single O atom inserted into amorphous Al₆₀Ti₄₀, mean over cells, at the highest saddle of the easiest endless path; r²SCAN (remark: a learned potential made the glass); distance from O to the nearest host atom: 1.85 Å; coordination number of O: 4
gas-phase reaction Al(CH3CH(CH3)O)(CH3)2 + Si(OH)(NH2)3 → Al(CH3CH(CH3)O)(OSi(NH2)3)(CH3) + CH4, second reactant: a molecular model of a silanol on nitride; surface modeled: silicon nitride; ωB97X-D3(BJ) (remark: the new group bends back onto the metal, which a surface may not allow); length of the new aluminum–oxygen bond in the first reaction product: 1.79 Å; Al–O Mayer bond order in the first product (new bond): 0.87; Hirshfeld stockholder charge on the first product's aluminum atom: 0.52 e
ZnO (wurtzite), Mg content 58.3% of cation sites, stress-free, one quasi-random Mg28Zn20O48 cell, single domain; DFT-LDA (remark: not checked against measurements); stress-form piezoelectric constant (e33): 1.63 C m⁻²; stress-form piezoelectric constant (e31): -0.69 C m⁻²; stress-form piezoelectric constant (e15): -0.47 C m⁻²; e31,f piezoelectric coefficient of a substrate-clamped film: -1.70 C m⁻²
isolated slab with 8 metal-atom layers built from bulk ferroelectric Pca21 ZrO₂ in the (011) orientation, polar axis c, with 1 × (O replaced by N on the positive face and H⁺ added on the negative face) per 38 Å² cell; r2SCAN+rVV10 (remark: not checked against measurements); film-center polar displacement along the bulk polar direction divided by the bulk polar displacement: 102 %; size of the in-plane polar shift between the cation and anion sublattices in the middle of the film: 0.209 Å; relative cation–anion displacement at the centre of the film (positive for cations shifted towards the positive surface): 0.209 Å
the reaction Al(CH3)BrCl* → Al(CH3)Br* + Cl* on Al-terminated Al3Ti(110); RPBE//rev-vdW-DF2 (remark: this method puts whole depositions too far uphill); reaction energy E_rxn, non-interacting separate adsorbates: 0.13 eV
Hf(NEtMe)4 adsorbed on bare Ru(0001), coverage 0.63 per nm², intact; r2SCAN+rVV10 (remark: this method missed its lab check); adsorption energy, defined as E(adsorbate/surface) − E(surface) − E(free adsorbate): -4.03 eV
amorphous Ga-Zn oxide (Ga:Zn = 1:1), O atom (bonded to 4 Zn; 3.29 Å from the defect) at an O vacancy holding one H (charge -1; as H on metal; the missing O was bonded to 2 Ga and 2 Zn; nearest metals Zn at 1.9 Å, Ga at 2.1 Å, Ga at 2.1 Å, Zn at 2.2 Å and Zn at 3.2 Å); HSE06 on r2SCAN geometries (remark: such values missed their lab check; a learned potential made the glass; metals trap two of the electrons, and in HSE06 such forms are almost never as stable as charge +1); ¹⁷O C_Q: -1.56 MHz
α-quartz SiO₂(0001) surface at a geminal hydroxyl coverage of 9.7 nm⁻², Mo atom (bonded to O and 4 Cl, and to O of the surface) of intact adsorbed MoOCl4, coverage 0.70 per nm²; r2SCAN on r2SCAN+rVV10 geometries; initial-state Bader charge of Mo (no core hole): 2.42 e
organosilicate glass (SiCOH) with two methyl groups to three Si (modelled as Si27C18O45H54), reaction Si-CH3 + NH3 → Si-NH2 + CH4 of one molecule with one Si-CH3 bond, at one 1.84 Å bond picked as typical, with the attacked Si bonded to 3 O and 1 C, and the leaving C to 3 H and 1 Si at angles of 109°, 111° and 113° to the bond, before the molecule comes; r2SCAN+rVV10 (remark: the glass is a bond-switching model); partial charge of the attacked silicon from Bader analysis: 3.15 e; partial charge (Bader) on the leaving C: -0.75 e
Pd₅GaP [P4/mmm, no. 123], r2SCAN structure; r2SCAN + spin-orbit coupling (remark: the lattice has imaginary phonons at 295 K in one or more functionals); resistivity–mean free path product for transport along a, constant-λ approximation: 42.9 ×10⁻¹⁶ Ω m²; c-axis ρ₀λ figure of merit in the constant-mean-free-path approximation: 28.5 ×10⁻¹⁶ Ω m²; constant-mean-free-path ρλ (harmonic mean over the three principal axes): 36.7 ×10⁻¹⁶ Ω m²
hydroxylated m-HfO₂(1̄11) with terminal and bridging OH coverages of 2.3 and 2.3 nm⁻², N atom (in C9H17HfN2; bonded to 2 C and Hf, and to Hf of the surface; one of 2 alike) of the adsorbed product of the step O-H* + HfCp(NMe2)3 → O-Hf(C5H5)(NMe2)2* + HNMe2, coverage 0.76 per nm²; HSE06 ΔSCF on r2SCAN+rVV10 geometries (remark: not checked against measurements; the product may have lower forms); N 1s binding energy shift vs. N bound to 2 C and Hf in HfCp(NMe2)3 vapor: 0.18 eV
perovskite PrScO3, stress-free, space group Pnma, pseudocubic axes a ≤ b ≤ c; DFT-LDA (remark: the same calculation in PBEsol on the r2SCAN+rVV10 structure missed its lab check); optical dielectric constant along the a axis: 4.85; electronic dielectric constant ε_∞ along b: 5.08; clamped-ion dielectric constant in the c direction: 5.08